Simulation summary

compound	case	theory	remark	result
Si(111) with a full layer of H, one on each top Si atom	etch step (*Si)2Si(OH)2 + H2O(g) + NH3(g) → (*Si)Si(OH)3 + *SiH + NH3(g) (H2O breaking the Si-Si back bond, with NH3 as the proton's relay; once the site has reacted with 1 H2O), 1.15 nm² cell	RPBE//r²SCAN+rVV10	r2SCAN+rVV10 missed its lab check on barriers; a higher saddle may lie on the way	intrinsic activation energy (relative to the adsorbed reactant) 1.53 eV; transition-state energy relative to the separated reactants 1.10 eV; activation energy of the reverse reaction, measured from the adsorbed products 1.64 eV
amorphous SiO2 surface with an OH density of 4.1 nm⁻²	etch step (*O)SiF3 + HF(g) + HF(g) → *OH + HF(g) + SiF4(g) (HF breaking the last Si-O back bond, with a second HF as the proton's relay; once the site has reacted with 2 HF), at a site where one Si atom starts bonded to F at 1.57, F at 1.57, F at 1.57, O at 1.59 Å, 1.45 nm² cell	r²SCAN+rVV10	this method missed its lab check on barriers; a higher saddle may lie on the way; a lower path may exist; one patch of a glass that a learned potential made; one site of one small amorphous model; the surface is metastable, as it has a lower form	intrinsic activation energy (relative to the adsorbed reactant) 1.27 eV; transition-state energy relative to the separated reactants -0.13 eV; activation energy of the reverse reaction, measured from the adsorbed products 0.68 eV; overall energy barrier, desorption included (largest energy rise from any state to any later state) 1.32 eV